Calculated properties

According to PBEsol + Boltzmann transport, Si-terminated MnP-type NiSi(001) under a thin melt-quenched Al2O3 layer (coverage 49 atoms/nm², average of 2 configurations, as-cut spacing of 0.59 Å between the top substrate layer and the next (Ni) layer, 103 Å² surface cell) (remark: the same calculation in r2SCAN missed its lab check on pure metals; a learned potential made the layer; the bare face reconstructs in this cell) has a diffuse scattering fraction 1 - p (0 for specular scattering) of 0.723, a dρ/d(1/t) per surface in the thick-film limit, averaged over transport directions of 12.54 μΩ cm nm, a (ρ_film − ρ_0)·t/2 for a thick film with two identical surfaces, j ∥ [010] of 18.58 μΩ cm nm and a (ρ_film − ρ_0)·t/2 for a thick film with two identical surfaces, j ∥ [100] of 6.45 μΩ cm nm.
At the PBEsol + Boltzmann transport level, bcc W(100) with one surface W vacancy per cell (surface cell area 161 Å²) (remark: the same calculation in r2SCAN missed its lab check; the bare face reconstructs in this cell) shows a diffuse scattering fraction 1 - p (0 for specular scattering) of 0.660, a (ρ_film − ρ_0)·t/2 for a thick film with two identical surfaces of 11.42 μΩ cm nm, a diffuse scattering cross-section per defect, σ_diff of 28.9 Å² and a Δ(ρt) relative to the clean surface, per defect per nm² of 5.00 μΩ cm nm.
According to LAK + Boltzmann transport, C1 (fluorite) AuAl2(110) with one Cl* adsorbate per cell (surface cell area 153 Å²) (remark: the same calculation in r2SCAN missed its lab check on pure metals; the bare face reconstructs in this cell) has a diffuse scattering fraction 1 - p (0 for specular scattering) of 0.380, a dρ/d(1/t) per surface in the thick-film limit, averaged over transport directions of 6.75 μΩ cm nm, a (ρ_film − ρ_0)·t/2 for a thick film with two identical surfaces, j ∥ [1-10] of 5.06 μΩ cm nm, a (ρ_film − ρ_0)·t/2 for a thick film with two identical surfaces, j ∥ [001] of 8.45 μΩ cm nm, a diffuse scattering cross-section per defect, σ_diff of 15.2 Å² and a Δ(ρt) relative to the clean surface, per defect per nm² of 2.70 μΩ cm nm.
At the PBEsol + Boltzmann transport level, bcc Mo(100) with an ordered adlayer of one H atom per primitive surface cell (1×1 lateral periodicity) (remark: the same calculation in r2SCAN missed its lab check; the bare face reconstructs in a wider cell; the layer's order was imposed; the layer has no moiré or disorder to scatter from) shows a diffuse scattering fraction 1 - p (0 for specular scattering) of 0.778 and a (ρ_film − ρ_0)·t/2 for a thick film with two identical surfaces of 9.53 μΩ cm nm.
At the LAK + Boltzmann transport level, Si-terminated B20 RhSi(110) with a flat, clean surface (cut with its top layer 0.61 Å above the next (Rh/Si) layer, primitive surface cell) (remark: the same calculation in r2SCAN missed its lab check on pure metals; leaves out conduction by topological surface states) shows a diffuse scattering fraction 1 - p (0 for specular scattering) of 0.143, a dρ/d(1/t) per surface in the thick-film limit, averaged over transport directions of 20.92 μΩ cm nm, a (ρ_film − ρ_0)·t/2 for a thick film with two identical surfaces, j ∥ [001] of 19.05 μΩ cm nm, a (ρ_film − ρ_0)·t/2 for a thick film with two identical surfaces, j ∥ [1-10] of 22.79 μΩ cm nm, a degree of diffuse electron scattering 1 - p without relaxation (0 when purely specular) of 0.138 and a resistivity size-effect coefficient per surface, Δρ × t, thick-film limit, diffuse limit (p = 0) of 146.06 μΩ cm nm.
At the LAK + Boltzmann transport level, Si-terminated fluorite NiSi2(111) with one adsorbed Si atom per cell ((Ni) subsurface layer 0.78 Å below the top layer as cut, in-plane cell area 151 Å²) (remark: the same calculation in r2SCAN missed its lab check on pure metals) shows a diffuse scattering fraction 1 - p (0 for specular scattering) of 0.674, a (ρ_film − ρ_0)·t/2 for a thick film with two identical surfaces of 21.11 μΩ cm nm, a diffuse scattering cross-section per defect, σ_diff of 24.6 Å² and a Δ(ρt) relative to the clean surface, per defect per nm² of 7.72 μΩ cm nm.
At the LAK + Boltzmann transport level, C54 TiSi2(001) roughened by a half-monolayer strip of its own atoms between two straight steps (steps about 12.4 Å apart, 118 Å² surface cell, with a the shortest axis and c the longest) (remark: the same calculation in r2SCAN missed its lab check on pure metals; the bare face reconstructs in this cell) shows a diffuse scattering fraction 1 - p (0 for specular scattering) of 0.701, a dρ/d(1/t) per surface in the thick-film limit, averaged over transport directions of 11.47 μΩ cm nm, a Δρ·d per surface (thick-film limit, current along [1-10], parallel to the steps) of 9.43 μΩ cm nm and an added resistivity times thickness per surface of a thick film (current perpendicular to [1-10], across the steps) of 13.55 μΩ cm nm.
According to LAK + Boltzmann transport, Al-terminated CsCl-type NiAl(111) under a thin melt-quenched SiO2 layer (layer loading 40 atoms per square nanometre, mean of 2 model structures, 128 Å² cell in plane) (remark: the same calculation in r2SCAN missed its lab check on pure metals; a learned potential made the layer) has a diffuse scattering fraction 1 - p (0 for specular scattering) of 0.852 and a (ρ_film − ρ_0)·t/2 for a thick film with two identical surfaces of 13.52 μΩ cm nm.
At the PBEsol + Boltzmann transport level, P-3m1 Pt2Al3(01-12) with 15.9 O atoms per nm², deposited at random and annealed (mean value from 2 model surfaces, 151 Å² per periodic surface cell) (remark: the same calculation in r2SCAN missed its lab check on pure metals) shows a diffuse scattering fraction 1 - p (0 for specular scattering) of 0.883, a dρ/d(1/t) per surface in the thick-film limit, averaged over transport directions of 25.23 μΩ cm nm, a (ρ_film − ρ_0)·t/2 for a thick film with two identical surfaces, j ∥ [2-1-10] of 19.95 μΩ cm nm and a (ρ_film − ρ_0)·t/2 for a thick film with two identical surfaces, j ∥ [01-1-1] of 30.54 μΩ cm nm.
At the PBEsol + SOC + Boltzmann transport level, fcc Ir(111) with one surface Ir vacancy per cell (surface cell area 102 Å²) (remark: the same calculation in r2SCAN missed its lab check) shows a diffuse scattering fraction 1 - p (0 for specular scattering) of 0.699, a (ρ_film − ρ_0)·t/2 for a thick film with two identical surfaces of 4.36 μΩ cm nm, a diffuse scattering cross-section per defect, σ_diff of 20.9 Å² and a Δ(ρt) relative to the clean surface, per defect per nm² of 1.30 μΩ cm nm.
At the PBEsol + SOC + Boltzmann transport level, PtSi(010) substrate with the MnP-type structure and a thin melt-quenched Al2O3 coating (layer loading 49 atoms per square nanometre, mean of 2 model structures, 134 Å² cell in plane) (remark: the same calculation in r2SCAN missed its lab check on pure metals; a learned potential made the layer) shows a diffuse scattering fraction 1 - p (0 for specular scattering) of 0.839, a dρ/d(1/t) per surface in the thick-film limit, averaged over transport directions of 23.30 μΩ cm nm, a (ρ_film − ρ_0)·t/2 for a thick film with two identical surfaces, j ∥ [100] of 21.48 μΩ cm nm and a (ρ_film − ρ_0)·t/2 for a thick film with two identical surfaces, j ∥ [001] of 25.12 μΩ cm nm.
According to r2SCAN + Boltzmann transport, an annealed layer of randomly deposited F (8.2 atoms/nm²) on Si-terminated fluorite CoSi2(111) (avg. of 2 samples in a 147 Å² surface cell, top layer to next (Co) layer 0.77 Å as cut) (remark: this method missed its lab check on pure metals) has a diffuse scattering fraction 1 - p (0 for specular scattering) of 0.629 and a (ρ_film − ρ_0)·t/2 for a thick film with two identical surfaces of 11.88 μΩ cm nm.
According to PBEsol + Boltzmann transport, fcc Cu(100) with one adsorbed Al atom per cell (102 Å² surface cell) (remark: the same calculation in r2SCAN missed its lab check) has a diffuse scattering fraction 1 - p (0 for specular scattering) of 0.321, a (ρ_film − ρ_0)·t/2 for a thick film with two identical surfaces of 3.69 μΩ cm nm, a diffuse scattering cross-section per defect, σ_diff of 32.3 Å² and a Δ(ρt) relative to the clean surface, per defect per nm² of 3.70 μΩ cm nm.
At the PBEsol + Boltzmann transport level, the Al-terminated θ-CuAl2(110) surface with one Cl adatom per supercell (cut with its top layer 1.35 Å above the next (Al) layer, termination variant 1, 163 Å² surface cell) (remark: the same calculation in r2SCAN missed its lab check on pure metals) shows a diffuse scattering fraction 1 - p (0 for specular scattering) of 0.468, a dρ/d(1/t) per surface in the thick-film limit, averaged over transport directions of 5.85 μΩ cm nm, a (ρ_film − ρ_0)·t/2 for a thick film with two identical surfaces, j ∥ [001] of 5.06 μΩ cm nm, a (ρ_film − ρ_0)·t/2 for a thick film with two identical surfaces, j ∥ [1-10] of 6.64 μΩ cm nm, a diffuse scattering cross-section per defect, σ_diff of 14.9 Å² and a Δ(ρt) relative to the clean surface, per defect per nm² of 1.86 μΩ cm nm.
At the PBEsol + Boltzmann transport level, bcc Mo(211) under a thin melt-quenched SiO2 layer (layer of 39 atoms per nm², mean of 2 samples, 146 Å² surface cell) (remark: the same calculation in r2SCAN missed its lab check; a learned potential made the layer) shows a diffuse scattering fraction 1 - p (0 for specular scattering) of 0.745, a dρ/d(1/t) per surface in the thick-film limit, averaged over transport directions of 8.30 μΩ cm nm, a (ρ_film − ρ_0)·t/2 for a thick film with two identical surfaces, j ∥ [1-1-1] of 7.42 μΩ cm nm and a (ρ_film − ρ_0)·t/2 for a thick film with two identical surfaces, j ∥ [01-1] of 9.19 μΩ cm nm.
At the r2SCAN + Boltzmann transport level, S adatom on MnP-type NiSi(010), one per surface cell (surface cell area 114 Å²) (remark: this method missed its lab check on pure metals) shows a diffuse scattering fraction 1 - p (0 for specular scattering) of 0.652, a dρ/d(1/t) per surface in the thick-film limit, averaged over transport directions of 14.14 μΩ cm nm, a (ρ_film − ρ_0)·t/2 for a thick film with two identical surfaces, j ∥ [100] of 10.69 μΩ cm nm, a (ρ_film − ρ_0)·t/2 for a thick film with two identical surfaces, j ∥ [001] of 17.60 μΩ cm nm, a diffuse scattering cross-section per defect, σ_diff of 29.5 Å² and a Δ(ρt) relative to the clean surface, per defect per nm² of 6.40 μΩ cm nm.
According to LAK + Boltzmann transport, bcc Mo(110) under a thin melt-quenched Ta layer (layer loading 28 atoms per square nanometre, mean of 2 model structures, 112 Å² cell in plane) (remark: the same calculation in r2SCAN missed its lab check; a learned potential made the layer; so thin a layer can crystallize, which makes the result depend on the cell; the samples are probably one ordered structure) has a diffuse scattering fraction 1 - p (0 for specular scattering) of 0.089, a dρ/d(1/t) per surface in the thick-film limit, averaged over transport directions of 0.97 μΩ cm nm, a (ρ_film − ρ_0)·t/2 for a thick film with two identical surfaces, j ∥ [001] of 1.20 μΩ cm nm and a (ρ_film − ρ_0)·t/2 for a thick film with two identical surfaces, j ∥ [1-10] of 0.74 μΩ cm nm.
According to LAK + Boltzmann transport, CsCl-type RuAl(110) under a thin melt-quenched SiO2 layer deposited with about 4 extra O atoms per nm² (layer loading 43 atoms per square nanometre, mean of 2 model structures, 101 Å² cell in plane) (remark: the same calculation in r2SCAN missed its lab check on pure metals; a learned potential made the layer) has a diffuse scattering fraction 1 - p (0 for specular scattering) of 0.728, a dρ/d(1/t) per surface in the thick-film limit, averaged over transport directions of 7.97 μΩ cm nm, a (ρ_film − ρ_0)·t/2 for a thick film with two identical surfaces, j ∥ [001] of 3.91 μΩ cm nm and a (ρ_film − ρ_0)·t/2 for a thick film with two identical surfaces, j ∥ [1-10] of 12.04 μΩ cm nm.
At the LAK + Boltzmann transport level, (110) surface of CsCl-type IrAl after random deposition of 4.0 Cl atoms per nm² and annealing (mean value from 2 model surfaces, 101 Å² per periodic surface cell) (remark: the same calculation in r2SCAN missed its lab check on pure metals; a wider cell would probably scatter more) shows a diffuse scattering fraction 1 - p (0 for specular scattering) of 0.424, a dρ/d(1/t) per surface in the thick-film limit, averaged over transport directions of 20.72 μΩ cm nm, a (ρ_film − ρ_0)·t/2 for a thick film with two identical surfaces, j ∥ [001] of 10.65 μΩ cm nm and a (ρ_film − ρ_0)·t/2 for a thick film with two identical surfaces, j ∥ [1-10] of 31.12 μΩ cm nm.
According to LAK + Boltzmann transport, Al-terminated CsCl-type NiAl(100) roughened by 0.5 monolayer of its own atoms on random lattice sites (mean value from 2 model surfaces, 131 Å² per periodic surface cell) (remark: the same calculation in r2SCAN missed its lab check on pure metals) has a diffuse scattering fraction 1 - p (0 for specular scattering) of 0.843 and a (ρ_film − ρ_0)·t/2 for a thick film with two identical surfaces of 9.51 μΩ cm nm.
At the r2SCAN + Boltzmann transport level, I4/mmm Pt2Si(112) under a thin melt-quenched Al2O3 layer (layer loading 51 atoms per square nanometre, mean of 2 model structures, 137 Å² cell in plane) (remark: this method missed its lab check on pure metals; a learned potential made the layer) shows a diffuse scattering fraction 1 - p (0 for specular scattering) of 0.859, a dρ/d(1/t) per surface in the thick-film limit, averaged over transport directions of 25.77 μΩ cm nm, a (ρ_film − ρ_0)·t/2 for a thick film with two identical surfaces, j ∥ [11-1] of 23.93 μΩ cm nm and a (ρ_film − ρ_0)·t/2 for a thick film with two identical surfaces, j ∥ [1-10] of 27.52 μΩ cm nm.
At the LAK + Boltzmann transport level, P21/m AuAl(010) with one adsorbed O atom per cell (160 Å² surface cell, cell with β = 92°) (remark: the same calculation in r2SCAN missed its lab check on pure metals; includes a change of the whole surface's reconstruction; a wider cell would probably scatter more) shows a diffuse scattering fraction 1 - p (0 for specular scattering) of 0.429, a dρ/d(1/t) per surface in the thick-film limit, averaged over transport directions of 8.76 μΩ cm nm, a (ρ_film − ρ_0)·t/2 for a thick film with two identical surfaces, j ∥ [100] of 11.25 μΩ cm nm, an added resistivity times thickness per surface of a thick film (current perpendicular to [100]) of 6.25 μΩ cm nm, a diffuse scattering cross-section per defect, σ_diff of 31.3 Å² and a Δ(ρt) relative to the clean surface, per defect per nm² of 6.39 μΩ cm nm.
At the r2SCAN + Boltzmann transport level, D019 Al3Y(0001) with 16.0 O atoms per nm², deposited at random and annealed (mean value from 2 model surfaces, 137 Å² per periodic surface cell) (remark: this method missed its lab check on pure metals) shows a diffuse scattering fraction 1 - p (0 for specular scattering) of 0.654 and a (ρ_film − ρ_0)·t/2 for a thick film with two identical surfaces of 39.25 μΩ cm nm.
According to r2SCAN + Boltzmann transport, Al-terminated C2/m CuAl(001) with 15.8 O atoms per nm², deposited at random and annealed (mean of 2 samples, cut with its top layer 0.22 Å above the next (Al) layer, termination variant 1, 146 Å² surface cell, cell with β = 125°) (remark: this method missed its lab check on pure metals; the bare face reconstructs in this cell) has a diffuse scattering fraction 1 - p (0 for specular scattering) of 0.577, a dρ/d(1/t) per surface in the thick-film limit, averaged over transport directions of 13.54 μΩ cm nm, a (ρ_film − ρ_0)·t/2 for a thick film with two identical surfaces, j ∥ [010] of 9.56 μΩ cm nm and a (ρ_film − ρ_0)·t/2 for a thick film with two identical surfaces, j ∥ [100] of 17.49 μΩ cm nm.
At the PBEsol + Boltzmann transport level, Al-terminated L12 Al3Sc(100) with one adsorbed H atom per cell (134 Å² surface cell) (remark: the same calculation in r2SCAN missed its lab check on pure metals) shows a diffuse scattering fraction 1 - p (0 for specular scattering) of 0.114, a (ρ_film − ρ_0)·t/2 for a thick film with two identical surfaces of 3.05 μΩ cm nm, a diffuse scattering cross-section per defect, σ_diff of 12.8 Å² and a Δ(ρt) relative to the clean surface, per defect per nm² of 3.40 μΩ cm nm.
At the r2SCAN + Boltzmann transport level, Al-terminated D022 Al3Ti(101) with a flat, clean surface (cut with its top layer 0.87 Å above the next (Ti) layer, primitive surface cell) (remark: this method missed its lab check on pure metals) shows a diffuse scattering fraction 1 - p (0 for specular scattering) of 0.446, a dρ/d(1/t) per surface in the thick-film limit, averaged over transport directions of 13.52 μΩ cm nm, a (ρ_film − ρ_0)·t/2 for a thick film with two identical surfaces, j ∥ [010] of 11.01 μΩ cm nm, a (ρ_film − ρ_0)·t/2 for a thick film with two identical surfaces, j ∥ [10-1] of 15.99 μΩ cm nm, a degree of diffuse electron scattering 1 - p without relaxation (0 when purely specular) of 0.448 and a resistivity size-effect coefficient per surface, Δρ × t, thick-film limit, diffuse limit (p = 0) of 30.28 μΩ cm nm.
At the LAK + Boltzmann transport level, a (100)-oriented CsCl-type RuAl surface ending in a layer of Al and carrying one Cl adatom per simulation cell (surface cell area 142 Å²) (remark: the same calculation in r2SCAN missed its lab check on pure metals; a wider cell would probably scatter more) shows a diffuse scattering fraction 1 - p (0 for specular scattering) of 0.022, a (ρ_film − ρ_0)·t/2 for a thick film with two identical surfaces of 0.18 μΩ cm nm, a diffuse scattering cross-section per defect, σ_diff of 1.1 Å² and a Δ(ρt) relative to the clean surface, per defect per nm² of 0.09 μΩ cm nm.
According to r2SCAN + Boltzmann transport, L12 Al3Li(111) with a flat, clean surface (surface cell area 111 Å²) (remark: this method missed its lab check on pure metals) has a diffuse scattering fraction 1 - p (0 for specular scattering) of 0.685, a (ρ_film − ρ_0)·t/2 for a thick film with two identical surfaces of 9.92 μΩ cm nm, a degree of diffuse electron scattering 1 - p without relaxation (0 when purely specular) of 0.683 and a resistivity size-effect coefficient per surface, Δρ × t, thick-film limit, diffuse limit (p = 0) of 14.48 μΩ cm nm.
At the r2SCAN + Boltzmann transport level, the clean, flat (010) facet of CrB-structured CaSi with Ca termination (termination with the outermost layer 0.75 Å above the (Si) layer beneath it, primitive surface unit cell) (remark: this method missed its lab check on pure metals) shows a diffuse scattering fraction 1 - p (0 for specular scattering) of 0.023, a dρ/d(1/t) per surface in the thick-film limit, averaged over transport directions of 0.73 μΩ cm nm, a (ρ_film − ρ_0)·t/2 for a thick film with two identical surfaces, j ∥ [001] of 0.97 μΩ cm nm, a (ρ_film − ρ_0)·t/2 for a thick film with two identical surfaces, j ∥ [100] of 0.48 μΩ cm nm, a degree of diffuse electron scattering 1 - p without relaxation (0 when purely specular) of 0.025 and a resistivity size-effect coefficient per surface, Δρ × t, thick-film limit, diffuse limit (p = 0) of 31.55 μΩ cm nm.
At the PBEsol + Boltzmann transport level, Al5Mo (R-3c) (10-11) plane, Al-terminated, no roughness or adsorbates (cut with its top layer 0.32 Å above the next (Al) layer, termination variant 1, primitive surface cell) (remark: the same calculation in r2SCAN missed its lab check on pure metals) shows a diffuse scattering fraction 1 - p (0 for specular scattering) of 0.907, a dρ/d(1/t) per surface in the thick-film limit, averaged over transport directions of 36.98 μΩ cm nm, a (ρ_film − ρ_0)·t/2 for a thick film with two identical surfaces, j ∥ [1-210] of 34.07 μΩ cm nm, a (ρ_film − ρ_0)·t/2 for a thick film with two identical surfaces, j ∥ [10-1-2] of 39.81 μΩ cm nm, a degree of diffuse electron scattering 1 - p without relaxation (0 when purely specular) of 0.806 and a resistivity size-effect coefficient per surface, Δρ × t, thick-film limit, diffuse limit (p = 0) of 40.79 μΩ cm nm.
According to LAK + Boltzmann transport, hexagonal close-packed ruthenium (11-20) with a thin melt-quenched SiO2 cap layer (layer loading 38 atoms per square nanometre, mean of 2 model structures, 80 Å² cell in plane) (remark: the same calculation in r2SCAN missed its lab check; a learned potential made the layer) has a diffuse scattering fraction 1 - p (0 for specular scattering) of 0.826, a dρ/d(1/t) per surface in the thick-film limit, averaged over transport directions of 6.34 μΩ cm nm, a (ρ_film − ρ_0)·t/2 for a thick film with two identical surfaces, j ∥ [0001] of 3.40 μΩ cm nm and a (ρ_film − ρ_0)·t/2 for a thick film with two identical surfaces, j ∥ [1-100] of 9.28 μΩ cm nm.
According to LAK + Boltzmann transport, fcc Rh(100) roughened by a two-layer-high mound of about one monolayer of its own atoms (surface cell area 116 Å²) (remark: the same calculation in r2SCAN missed its lab check) has a diffuse scattering fraction 1 - p (0 for specular scattering) of 0.981 and a (ρ_film − ρ_0)·t/2 for a thick film with two identical surfaces of 6.47 μΩ cm nm.